With DFT-r2SCAN, we obtain for Y2ZnIn (Fm-3m, cubic) a DOS within ~0.2 eV of E_F of 0.637 states/eV per atom and a ⟨v_F⟩ of 3.807 10⁵ m/s.

With DFT-PBEsol, we obtain for ordered ZnS0.25Se0.75 (Cm, monoclinic) an atomic volume of 21.6 Å3/atom.

With DFT-r2SCAN, we obtain for the neutral V_Hf defect (site 3 of 4) in Hf4Zr4C7N (Cm, monoclinic) (simulation box of 48 atoms) a mean radial displacement of the defect's first coordination shell (positive outward) of 0.133 Å and a maximum host-atom displacement Δr_max of 0.138 Å.

With BLYP, we obtain for Ba2N2F(010) surface (C2/c, monoclinic) (4.1 Å thick) a theoretical E_g of 0.00 eV.

With DFT-r2SCAN, we obtain for MnFe4PtNi2 (Cm) a net magnetic moment μ of 2.12 μ_B/atom.

Calculations on a neutral Pt vacancy (site 5 of 5) in MgHfPt14 (P4/mmm) (32-atom cell, from the pure elements) with PET-OMAD-S (machine-learned potential) yield a formation enthalpy of 1.52 eV.

Calculations on the S_N defect in Lu2C3N6 (R32, rhombohedral) (1 of 24 replaced) with DFT-r2SCAN yield a theoretical ε(lowest unoccupied) − ε(highest occupied) of 1.407 eV.

With EAM (force field), we obtain for Ta2Mo3(110) surface (P4/mmm, tetragonal) (6.7 Å thick) a surface energy per unit area of 2.15 J/m2.

With DFT-r2SCAN, we obtain for the neutral V_Mg defect (next to 8 Mg and 4 Pt) in Mg5Pt2 (P-1, triclinic) (simulation box of 28 atoms) a DOS within ~0.4 eV of E_F of 0.341 states/eV per atom.

Calculations on the Pt_Tl defect in BaTlAs (P3m1, trigonal) (1 of 9 replaced) with SevenNet-l3i5 (machine-learned potential) yield a substitution energy of -0.86 eV.

Calculations on the neutral V_Hf defect (site 1 of 2) in Hf4Ta2Al3C3 (C2/c, monoclinic) (relative to the pure elements, supercell of 24 atoms) with DFT (LDA) (remark: doubtful: it includes the strain energy of another functional's geometry) yield a formation enthalpy of 5.40 eV.

Calculations on MgPdGa (P-62m, hexagonal) with SevenNet-0 (machine-learned potential) yield an atomic volume of 16.8 Å3/atom.

Calculations on Ga2Al2Te5Se (P1) with DFT-PBEsol yield a hole eff. mass (directional harmonic avg.) of 0.281 mₑ and an excess enthalpy over a mechanical mixture of Cc GaAlTe3 and Cc GaAlSe3 of 2.158 meV atom⁻¹.

With optPBE-vdW, we obtain for the neutral V_Co defect in Ta2CoAl3 (P63/mmc, hexagonal) (relative to the pure elements, supercell of 36 atoms) (remark: doubtful: it includes the strain energy of another functional's geometry) a formation enthalpy of 2.09 eV.

With HSEsol, we obtain for lithium cadmium borate(110) surface (P-1, triclinic) (13.1 Å thick) (remark: doubtful: it includes the strain energy of another functional's geometry) a surface energy per unit area of 0.96 J/m2.

With TASK, we obtain for CsTlK2S2 (Pmn21, orthorhombic) a photon energy at which the absorption coefficient reaches 10 μm⁻¹ of 3.833 eV, a R(589 nm) of 11.44 %, a 589 nm refractive index of 2.022, a 589 nm extinction coefficient of 0.000, a 193 nm refractive index of 1.661 and a 193 nm extinction coefficient of 0.764.

Calculations on Nb2CoIr5 (I4/mmm, tetragonal) with PET-OMat-S (machine-learned potential) yield a v_t (polycrystal) of 3.249 km s⁻¹ and a Debye temperature from elastic wave velocities of 437.6 K.

Calculations on the Pt_Co defect in YCoSn (Pnma, orthorhombic) (1 of 8 replaced) with DFT-PBEsol (remark: doubtful) yield a substitution energy of -1.52 eV.

With DFT-r2SCAN, we obtain for Pd2AuZn3 (P4/mmm) a DOS within ~0.4 eV of E_F of 0.285 states/eV per atom.

With r²SCAN+SOC, we obtain for CaPd2PAs (I4mm) a DOS within ~0.4 eV of E_F of 0.388 states/eV per atom.

Calculations on Y2PdGe (Amm2, orthorhombic) with MACE-MPA-0 (machine-learned potential) yield a lowest zone-center optical phonon frequency (negative if imaginary) of 93.18 cm⁻¹.

With DFT-HSE06, we obtain for copper germanium telluride (Imm2, orthorhombic) a DOS within ~0.2 eV of E_F of 0.075 states/eV per atom.

With DFT (LDA), we obtain for the Cd_In defect in β-indium monoselenide (1 of 16 replaced) a theoretical ε(lowest unoccupied) − ε(highest occupied) of 0.000 eV.

Calculations on the (11-20) surface of K4MgCdSn2 (P-6m2) (13.0 Å film) with r²SCAN+rVV10 yield an IP of 2.95 eV.